Simulation summary

According to LDA, monoclinic MoNb₂GeSi₅ [Cm] has a density of states within about 0.2 eV of the Fermi level of 0.270 states/eV per atom.
When Si (Ia-3) is measured, a = 6.62 Å (Si (III), bcc, metastable at atmospheric pressure, recovered after decompression) and the density is 2.559 g/cm³ (Si-III (gamma), cubic, metastable, after pressure release). According to PBEsol, cubic Si [Ia3̄] has a lattice constant a of 6.605 Å, a density of 2.590 g/cm³, a mean distance to the nearest neighbour of 2.335 Å and a shortest distance from Si to another atom of 2.335 Å.